formula & symmetry & system & method & remark & result \\
\hline
Ta2N & P-31m & one Br atom captured by the Ta monovacancy, Br next to 7 Ta and 4 N & DFT (r2SCAN) & not checked against measurements; the lowest interstitial has a host atom off its site, which may take a high barrier to reach; in the undisturbed crystal it would dissolve less, bind to vacancies more strongly and perhaps move faster; the small cell strains the interstitial, raising its energy & Eb of interstitial Br to the vacancy (no ZPE, Eb > 0 for attraction) 5.82 eV; ZPE-corrected binding energy of interstitial bromine to the vacancy (positive for attraction) 5.83 eV \\
amorphous InGaZnO4 (cooled at 270 K/ps) & - & O atom (neighbours Zn at 1.94 Å (which has 4 O), Ga at 1.95 Å (5 O), In at 2.15 Å (6 O), In at 2.24 Å (6 O)), defect-free, quenched sample 3, 1 eV broadening, energy scale calibrated to ZnO's measured peak & r2SCAN with half a core hole & not checked against measurements; a learned potential made the glass & peak absorption cross section at the oxygen K edge (1st peak out of 3) 0.85 Mb; σ_peak (O K-edge, 2nd of 3 peaks) 1.05 Mb; oxygen K-edge X-ray absorption cross section at peak 3 of 3 0.91 Mb \\
O vacancy near the interface of SiO2 on the polar faces of 4H-SiC & - & 2.6 Å into the amorphous SiO2 from interface 2, the C face, (000-1), of 4H-SiC against SiO2, total charge 0, reaction: Si-Si + H2 → Si-H + H-Si & DFT (r2SCAN) & one path at one site in one model; not checked against measurements & barrier for the forward reaction 2.02 eV; energy of the transition state relative to the final state 3.32 eV; EFS − EIS -1.31 eV \\
wurtzite AlN & P63mc & Ga-vacancy pair (GaAl–VN), charge 0, spin 1/2, about C1 symmetry & PBEsol on HSE06 geometries & - & integrated spin density summed over all Al sites 0.43 electrons; integrated spin density summed over all Ga sites 0.24 electrons; integrated spin density summed over all N sites 0.32 electrons \\